Simulation summary

compound, space group, system, functional, result
CaAu2F12, P-4m2, electrons, HSE06+SOC, Seebeck coefficient α for a doping density of 1e+18/cm³ at 600 K -700 μV/K; Seebeck coefficient α for a doping density of 1e+19/cm³ at 600 K -502 μV/K; Seebeck coefficient α for a doping density of 1e+20/cm³ at 600 K -309 μV/K; Seebeck coefficient α for a doping density of 1e+21/cm³ at 600 K -141 μV/K
γ-Fe2O6W, -, at a temperature of 300 K, r²SCAN+U, lattice thermal conductivity (κl) along [100] 4.9 W m⁻¹ K⁻¹; lattice thermal conductivity κl in the b direction 3.5 W m⁻¹ K⁻¹; lattice thermal conductivity κl in the c direction 6.2 W m⁻¹ K⁻¹
CdS, P63mc, -, r²SCAN+SOC, intrinsic conductivity per unit relaxation time (σ/τ) at T = 900 K 0.00031 ×10¹⁸ per Ω m s
AgSc5Se8, F-43m, at a temperature of 300 K, r²SCAN+rVV10, cubic anharmonic force as a percentage of the harmonic force at classical thermal displacements 21; percent 4-phonon contribution to τ⁻¹ of heat-carrying phonons 9; wave-like tunneling share of κL in percent 7
Br9Rb3Sb2, P-3m1, electrons as charge carriers, r²SCAN+SOC, Seebeck coefficient α for a doping density of 1e+18/cm³ at room temperature -569 μV/K; Seebeck coefficient α for a doping density of 1e+19/cm³ at room temperature -372 μV/K; Seebeck coefficient α for a doping density of 1e+20/cm³ at room temperature -183 μV/K; Seebeck coefficient α for a doping density of 1e+21/cm³ at room temperature -34 μV/K
AsGaO6Sn, P-31c, at a temperature of 600 K, r2SCAN, frequency at 50% cumulative lattice thermal conductivity 87 cm^-1; frequency at 90% cumulative lattice thermal conductivity 235 cm^-1
S6Sb3Sc, P21/m, -, HSE06+SOC, intrinsic Seebeck coefficient at 900 K -187 μV/K
FMnO, C2/m, at a temperature of 600 K, r²SCAN+U, median mean free path of heat carriers 11 nm; median velocity of the phonons responsible for heat conduction 3.9 km/s; median phonon lifetime (heat-carrying modes) 2.5 ps
α-O4TeV, -, -, r²SCAN+U, averaged V self-IFC 421 N/m; averaged Te self-IFC 413 N/m; averaged O self-IFC 221 N/m
AuKNa2O2, Pnnm, at a temperature of 300 K, r2SCAN, lattice thermal conductivity (κl) along [100] 2.4 W m⁻¹ K⁻¹; lattice thermal conductivity κl in the b direction 2.0 W m⁻¹ K⁻¹; lattice thermal conductivity κl in the c direction 2.4 W m⁻¹ K⁻¹
MnSe4TiV, Cm, -, r²SCAN+U and PBEsol+U, second-order elastic constant C44 37.4 GPa; second-order elastic constant C55 34.4 GPa; second-order elastic constant C66 21.8 GPa; second-order elastic constant C15 -2.2 GPa; second-order elastic constant C25 3.8 GPa; second-order elastic constant C35 -1.8 GPa
CrZrSbO6, P42nm, at 300 K, r²SCAN+U, lattice thermal conductivity κL 17 W m⁻¹ K⁻¹; lattice thermal conductivity κl in the absence of isotopic disorder 17 W m⁻¹ K⁻¹; lattice thermal conductivity at a grain size of 100 nm 9.3 W m⁻¹ K⁻¹; lattice component of thermal diffusivity 6.3 mm²/s; CV 2.64 MJ/(m³ K); heat-capacity-weighted anharmonic linewidth-to-frequency ratio in percent 1.0